Computed values

monoclinic ordered In0.375Al0.625P (Cm) by r2SCAN meta-GGA (remark: doubtful) → average electron effective mass 0.35 mₑ
α-Cs3Sb2Cl9 (P321), at 8 GPa by LAK → average electron effective mass 0.39 mₑ
monoclinic ZrZnTl2S4 (C2/m), +1% biaxial strain in the (001) plane by DFT (PBE) → average electron effective mass 0.64 mₑ
tetragonal Sn2PbBaO6 (P4/mmm), -2% uniaxial strain along [110] by DFT (PBE) → average electron effective mass 0.21 mₑ
tetragonal ScPO4 (I-4) by DFT (PBE) (remark: doubtful) → average electron effective mass 6.09 mₑ
orthorhombic ordered SrZr0.5Ti0.5O3 (Amm2) by r2SCAN meta-GGA (remark: doubtful) → average electron effective mass 3.16 mₑ
orthorhombic ordered CsPbCl1.5Br1.5 (Pmmm), +0.8% uniaxial strain along [010] by DFT (PBEsol) → average electron effective mass 0.20 mₑ
KBiTi2O6 (P4/mmm) by r2SCAN meta-GGA → average electron effective mass 0.74 mₑ
anatase HfO2, +1% biaxial strain in the (001) plane, other dimensions held by DFT-LDA → average electron effective mass 0.59 mₑ
monoclinic LuLaO3 (C2/m), +2% uniaxial strain along [100] by DFT (PBEsol) → average electron effective mass 1.18 mₑ
monoclinic ordered SrHf0.5Ti0.5O3 (C2/m) by vdW-DF-C09 → average electron effective mass 0.70 mₑ
orthorhombic ordered Sn0.5Ge0.5N (Ima2), +1% biaxial strain in the (001) plane by r2SCAN meta-GGA → average electron effective mass 0.26 mₑ